crystal, space group, case, method, result
CaPdAs, P-6m2, -, r²SCAN, lowest plasma energy Ep over electric-field directions 3.47 eV; solar absorptance αs (flat surface) 48 %; plasmonic FOM (−Re ε/Im ε) at 633 nm 0.00; reflectance at 633 nm 32 %; daylight transmittance at a film thickness of 10 nm 53 %
sodium thioantimonate, I-43m, wavelength: 1550, "crystal optics for second-harmonic generation (r2SCAN's bands, shifted to HSE06's gap)", refractive-index anisotropy at 1550 nm 0.000
Zr2MoPd, Fm-3m, -, r²SCAN, calculated bandgap 0.00 eV
TiNF, Pbcm, -, r2SCAN+rVV10, density 4.35 g/cc; energy relative to competing phases 16 meV/atom; cohesive energy of the solid 6.09 eV per atom